PBE run on MgZnO2 [P3m1, #156], (11-20) slab, film thickness 4.9 Å finished: valence band maximum below the vacuum level = 5.59 eV
LDA run on Zr2O2STe [P21], (100) surface, 17.4 Å film finished: valence band maximum below the vacuum level = 5.52 eV
LDA run on GaS [R3m], sheet, 4 layers (remark: doubtful) finished: valence band maximum below the vacuum level = 5.84 eV; vs experiment: GaS (P63/mmc): ionisation energy 6.5 eV
r2SCAN run on MgZn4S5 [R3m, #160], (11-20) slab, film thickness 7.8 Å finished: valence band maximum below the vacuum level = 6.40 eV
PBEsol run on Mg3ZnS4 [R-3m, #166], (11-20) slab, film thickness 5.5 Å finished: valence band maximum below the vacuum level = 4.60 eV
SCAN run on Ge2TeS, freestanding sheet finished: valence band maximum below the vacuum level = 4.46 eV
LDA run on CrSiTe3 (chromium silicon telluride) [R-3, #148], freestanding sheet, 1-layer finished: valence band maximum below the vacuum level = 5.33 eV
HSE06@PBE run on BiPO4 [Cmcm], (001) surface, 10.8 Å film finished: valence band maximum below the vacuum level = 8.28 eV
SCAN run on Mg4TeSe3 [R3m, #160], (11-20) slab, film thickness 8.7 Å finished: valence band maximum below the vacuum level = 6.10 eV
rev-vdW-DF2 run on GeBiSbTe4 [C2/m, #12], freestanding sheet, 1-layer finished: valence band maximum below the vacuum level = 5.25 eV
LDA run on cubic boron arsenide [F-43m, #216], (110) slab, film thickness 20.4 Å finished: valence band maximum below the vacuum level = 5.23 eV
HSE06 run on Ga2Al3Sb5 [Cm, #8], (11-20) slab, film thickness 8.7 Å finished: valence band maximum below the vacuum level = 5.13 eV